{"compound": "Cu3AuZn6", "space_group": "P21/m", "method": "DFT-r2SCAN", "formation energy from the elements [eV/atom]": -0.1}
{"compound": "Li₄Ge", "space_group": "No. 198", "method": "DFT-r2SCAN", "formation energy from the elements [eV/atom]": -0.3}
{"compound": "BeAgKBr₄", "space_group": "No. 11", "method": "r2SCAN+rVV10", "formation energy from the elements [eV/atom]": -1.2}
{"compound": "Zn₃KCs₄F₁₂", "space_group": "No. 229", "method": "DFT-r2SCAN", "formation energy from the elements [eV/atom]": -2.7}
{"compound": "C₁₃H₁₃N₃O", "space_group": "No. 7", "method": "r2SCAN+rVV10", "formation energy from the elements [eV/atom]": -0.1}
{"compound": "Na2TlHoI6", "space_group": "R3", "method": "r2SCAN+rVV10", "formation energy from the elements [eV/atom]": -1.3}
{"compound": "La3FeSn", "space_group": "P4mm", "method": "DFT-r2SCAN", "formation energy from the elements [eV/atom]": -0.3}
{"compound": "Al₄InZn₃Ba₂", "space_group": "No. 115", "method": "DFT-r2SCAN", "formation energy from the elements [eV/atom]": -0.3}
{"compound": "GaPt₃Mn₂", "space_group": "No. 12", "method": "DFT-r2SCAN", "formation energy from the elements [eV/atom]": -0.7}
{"compound": "Ir₇Mn₄Ge₆", "space_group": "No. 229", "method": "DFT-r2SCAN", "formation energy from the elements [eV/atom]": -0.4}
{"compound": "RuAsSe", "space_group": "P21/c", "method": "DFT-r2SCAN", "formation energy from the elements [eV/atom]": -0.5}
{"compound": "TlP₄N₇", "space_group": "No. 31", "method": "DFT-r2SCAN", "formation energy from the elements [eV/atom]": -0.5}
{"compound": "CaSbAsO₆", "space_group": "No. 163", "method": "DFT-r2SCAN", "formation energy from the elements [eV/atom]": -2.0}
{"compound": "RuV₃", "space_group": "No. 63", "method": "DFT-r2SCAN", "formation energy from the elements [eV/atom]": -0.3}
{"compound": "PdNaF₃", "space_group": "No. 11", "method": "DFT-r2SCAN", "formation energy from the elements [eV/atom]": -2.0}
{"compound": "Pt₆PdV", "space_group": "No. 123", "method": "DFT-r2SCAN", "formation energy from the elements [eV/atom]": -0.3}